First-principles data

According to r²SCAN+rVV10, monoclinic Ag3 Br7 Zr1 in Cm, #8 has an energy separation between the two highest valence bands of 0.44 eV.
According to r2SCAN, monoclinic Cd2 Na4 O10 Si3 in C2/c, #15 has an elastic shear modulus of 34.2 GPa, an elastic modulus of 89.4 GPa, a Poisson's coefficient ν of 0.31, a density ρ of 3.71 g cm⁻³, a bulk modulus (K) of 75.4 GPa and an A^U of 0.25. When it is measured, the density is 3.71 g/cm³ (X-ray diffraction).
At the r²SCAN+rVV10 level, Ag2VSe4 in P-42m shows an EFG Vzz (Se) of -11.9 ×10²¹ V/m² and an EFG asymmetry parameter η at the Se site of 0.80.
At the r²SCAN+U level, rhombohedral Co1 Na3 O8 Sc3 in R-3m, #166 shows a minimum cobalt–oxygen bond distance d_min of 1.94 angstrom, a minimum scandium–oxygen bond distance d_min of 2.09 angstrom and a minimum sodium–oxygen bond distance d_min of 2.39 angstrom.
According to r²SCAN+rVV10, rhombohedral I1 Mg1 Sb1 Sr1 in R-3m, #166 has a Sb 5s electron count per atom (filled states) of 1.8, a band center ε_5s − E_VBM of occupied Sb states of -8.49 eV, a Sb 5p electron count per atom (filled states) of 5.0, a band center ε_5p − E_VBM of occupied Sb states of -1.53 eV, an I 5p electron count per atom (filled states) of 5.7 and a band center ε_5p − E_VBM of occupied I states of -2.52 eV.
According to r2SCAN, RhPt7 in Fm-3m has an average net Bader charge per Rh atom of 0.28 e and an average net Bader charge per Pt atom of -0.04 e.
According to r²SCAN+U+rVV10, CdCl2-type MnCl2 has a mean Bader atomic volume of manganese of 11.2 Å^3 and a mean Bader atomic volume of chlorine of 28.6 Å^3.
At the r²SCAN+U level, orthorhombic Ag2 F4 Ni1 in Pbam, #55 shows a m*_DOS (electrons) of 0.53 m₀, a NC (300 K) of 9.7e+18 cm^-3, a splitting between the lowest CB and the next like-spin CB of 1.33 eV, a hole effective mass mh* of 4.2 m₀, a hole density-of-states effective mass of 4.5 m₀ and a NV (300 K) of 2.4e+20 cm^-3.
According to r2SCAN, orthorhombic Hf1 Pt6 Ti5 in Cmmm, #65 has a DOS at EF with SOC of 0.59 per eV per atom and a cohesive energy with SOC of 5.99 eV atom⁻¹.
According to r2SCAN, orthorhombic Ir1 Rh5 in Amm2, #38 has a heat of formation of 0.0 eV atom⁻¹.
At the r2SCAN level, hexagonal Ga6 Ni4 Y1 in P-6m2, #187 shows an imaginary part of the interband dielectric function at 0.5 eV of 72, an imaginary part of the interband dielectric function at 0.75 eV of 53, an imaginary part of the interband dielectric function at 1 eV of 43, an imaginary part of the interband dielectric function at 1.25 eV of 27, an imaginary part of the interband dielectric function at 1.5 eV of 27 and an imaginary part of the interband dielectric function at 2 eV of 20.
At the r²SCAN+U shifted to the HSE06 gap level, triclinic Fe1 Mg4 O5 in P-1, #2 shows an absorption threshold for vertical transitions at α = 1 μm⁻¹ of 4.78 eV, a theoretical E_onset − Eg of 1.11 eV, an absorption threshold for vertical transitions at α = 10 μm⁻¹ of 6.03 eV, an absorption coefficient at 589 nm from direct transitions of 0.00 per μm and an ideal solar conversion efficiency of a 0.5 micron thick PV cell without phonon-assisted absorption of 0.0 %.
According to r²SCAN+rVV10, LiTlZrSe3 in P21/m has a heat of formation of -1.3 eV atom⁻¹.
According to r2SCAN, monoclinic F8 Hg2 Ir1 in C2/m, #12 has a theoretical band-gap energy of 0.4 eV.
According to r2SCAN, wadeite-type K2HfSi3O9 has a V/N of 14 Å³ per atom.
At the r2SCAN level, Ti6NS2 in C2/m shows a density of states at the Fermi level of 0.63 per eV per atom.
At the r2SCAN level, tetragonal Ag3 Ca4 Ga1 in P4/mmm, #123 shows a minimum calcium–gallium bond distance d_min of 3.16 angstrom and a minimum calcium–silver bond distance d_min of 3.18 angstrom.
At the HSE06 level, triclinic Cu1 Mn2 O12 P3 in P-1, #2 shows a theoretical minimum direct band gap of 2.38 eV.
At the r2SCAN level, cubic ordered Sr0.5Ca0.5Al2 in F-43m, #216 shows an average net Bader charge per Sr atom of 1.19 e, an average net Bader charge per Ca atom of 1.28 e and an average net Bader charge per Al atom of -0.62 e.
At the r²SCAN+rVV10 level, As4S4 in C2/c shows an energy above the ground-state hull of 0.0 meV/atom, a cohesion energy of 3.23 eV atom⁻¹ and a density ρ of 3.54 g cm⁻³. When As4S4 (realgar, P21/c) is measured, the density is 3.56 g/cm³ (specific gravity).
At the r2SCAN level, orthorhombic In1 S2 Se2 Ta2 in Imm2, #44 shows an elastic shear modulus of 27.2 GPa, an elastic modulus of 68.9 GPa, a Poisson's coefficient ν of 0.27, a density ρ of 7.17 g cm⁻³, a bulk modulus (K) of 43.7 GPa and an A^U of 4.3.
At the r2SCAN level, orthorhombic Ba1 O6 P2 in P212121, #19 shows an effective mass of electrons along the crystallographic b axis of 0.48 m₀, an electron mass parallel to the a-axis of 0.49 m₀ and a conduction-band effective mass along c of 0.53 m₀.
At the r²SCAN+rVV10 level, orthorhombic Ca3 Cu1 in Cmcm, #63 shows a Cu 3d electron count per atom (filled states) of 9.9 and a barycentre of the filled part of the Cu 3d band referenced to the Fermi energy of -2.94 eV.
According to r2SCAN, rhombohedral Ga1 N1 V2 in R-3m, #166 has an imaginary part of the interband dielectric function at 0.5 eV of 42, an imaginary part of the interband dielectric function at 0.75 eV of 55, an imaginary part of the interband dielectric function at 1 eV of 44, an imaginary part of the interband dielectric function at 1.25 eV of 36, an imaginary part of the interband dielectric function at 1.5 eV of 30 and an imaginary part of the interband dielectric function at 2 eV of 20.